Computed values

PBEsol run on (010)-oriented InO4W surface (Cmmm), film thickness 3.5 Å finished: work function = 4.37 eV
HSE06 run on Pb3SeZr5 (P63/mcm), neutral Se-site vacancy, 36-atom supercell, referenced to the pure elements (remark: doubtful: it includes the strain energy of another functional's geometry) finished: defect formation energy = 2.17 eV
r2SCAN run on BiS2Sc3Se4 (P21/m) finished: theoretical band gap = 1.50 eV
r2SCAN run on C2Hf5N4V (P3m1), neutral Hf-on-vanadium antisite defect, 48-site supercell (remark: doubtful: the cells may differ in a second way, such as a distortion that only some of them made, so their differences needn't come from the stated change) finished: density of states within about 0.4 eV of the Fermi level = 0.282 states/eV per atom
HSE06 run on Zr3MoAl2N2 (P3m1), (11-20) surface, 4.8 Å film (remark: doubtful: it includes the strain energy of another functional's geometry) finished: surface energy = 1.85 J/m²
r2SCAN run on Mn3O6W (R3), neutral O-site vacancy (site 2 of 2), 40-site supercell finished: net spin moment of the cell = 20 μB, largest spin moment on one atom = 4.282 μB
r2SCAN+rVV10 run on N6Ta3TiW2 (P3m1), neutral N-site vacancy (site 1 of 6), 48-site supercell finished: density of states within about 0.4 eV of the Fermi level = 0.332 states/eV per atom, spin polarisation near the Fermi level = -11.27 %, net spin moment of the cell = 1.357 μB, largest spin moment on one atom = 0.216 μB
PBEsol run on AlMgPdPt (F-43m) finished: bulk modulus = 154 GPa
r2SCAN+D4 run on K2AgAuS2 (C2/m) finished: energy of formation = -0.85 eV per atom
HSE12 run on InCr3VTe8 (R3m) finished: largest spin moment on one atom = 3.462 μB
r2SCAN run on Al2N7Sc4Y (C2/m), neutral Y-on-Sc antisite defect (site 1 of 2), 42-site supercell finished: mean outward shift of the defect site's first shell of neighbours = 0.080 Å, largest shift of a host atom = 0.194 Å
PET-OMat-S (machine-learned potential) run on Al5As2GaSb4 (P3m1), neutral Ga-site vacancy, 48-atom supercell, referenced to the pure elements finished: defect formation energy = 1.98 eV
r2SCAN run on CoNi2Al4 (R-3m), (0001) surface, 19.4 Å film finished: mean distance to the nearest neighbour = 2.421 Å, distance between the film's outermost nuclei = 17.74 Å, shortest distance between two atoms = 2.400 Å
PBEsol run on (0001)-oriented Co4Fe surface (P-3m1), film thickness 20.2 Å finished: surface energy = 2.57 J/m²
r2SCAN run on (101)-oriented Al4BaPt4 surface (I4/m), film thickness 8.2 Å finished: work function = 3.96 eV
MS1 run on (110)-oriented CdFrI3 surface (C2/m), film thickness 17.4 Å finished: electron affinity = 2.85 eV
r2SCAN run on CaCoLa2O6 (R-3), neutral F in an interstitial position, 30-atom supercell, referenced to the pure elements (remark: doubtful: the run may have ended in a false, metastable or unconverged electronic or spin state) finished: defect formation energy = -1.72 eV
r2SCAN+D4 run on AuSbSr2 (Fm-3m), neutral Au-site vacancy, 32-site supercell finished: theoretical gap between filled and empty levels = 0.000 eV
r2SCAN run on K2SeSnTe (P21/m), Bi-on-Te substitution, Bi doping level: 25% (remark: doubtful) finished: net spin moment of the cell = 1 μB, largest spin moment on one atom = 0.161 μB
HISS run on (001)-oriented Ni3P surface (Cmcm), film thickness 6.6 Å finished: theoretical band gap = 0.00 eV [experiment: bulk Ni3P (I-4): band gap 0 eV (a metal, no gap)]
r2SCAN+D3(BJ) run on H3RbSi (P21/m) finished: energy of formation = -0.20 eV per atom
r2SCAN run on alpha-FeO4S, neutral O-site vacancy (2-fold site), 36-site supercell finished: net spin moment of the cell = 24 μB, largest spin moment on one atom = 3.552 μB
r2SCAN run on PbSi5Ge6 (P3m1) finished: lattice constant a = 3.977 Å, lattice constant c = 19.96 Å
r2SCAN+rVV10 run on Mg14SbSi (P-6m2), neutral Mg-site vacancy (next to 12 Mg), 32-atom supercell, referenced to the pure elements (remark: doubtful: it includes the strain energy of another functional's geometry) finished: defect formation energy = 1.07 eV
r2SCAN+SOC run on In2N4ScY (P21/m) (remark: doubtful: it includes the strain energy of another functional's geometry) finished: energy of formation = -0.97 eV per atom
MS-PBEl run on As2In4NP (Pmm2), neutral P-on-As antisite defect, 32-atom supercell, referenced to the pure elements (remark: doubtful: it includes the strain energy of another functional's geometry) finished: defect formation energy = -0.07 eV
PBEsol run on ThCr2Si2-type Co2Si2Sr (I4/mmm), neutral Si-on-Co antisite defect, 25-site supercell finished: density of states within about 0.4 eV of the Fermi level = 0.591 states/eV per atom
r2SCAN run on Ag2BeGeSe4 (I-4), S-on-Se substitution, 1-in-16 replacement finished: substitution energy = -0.24 eV
PBEsol run on AlCa2Ga (Cmcm), In-on-Ga substitution, 1-in-8 replacement finished: density of states within about 0.4 eV of the Fermi level = 0.627 states/eV per atom
r2SCAN run on LaMg4Zn (Pmma) finished: lattice constant a = 8.347 Å, lattice constant b = 4.502 Å, lattice constant c = 7.740 Å
r2SCAN+rVV10 run on AlF5H2K2O (Cmcm), In-on-Al substitution, 1-in-4 replacement (remark: doubtful: it relaxed to a cell whose proportions differ from the given one's by over 8%) finished: substitution energy = 4.84 eV
HSE06 run on KNaTeBr6 (P312), (11-20) surface, 14.7 Å film (remark: doubtful: it includes the strain energy of another functional's geometry) finished: surface energy = 0.19 J/m²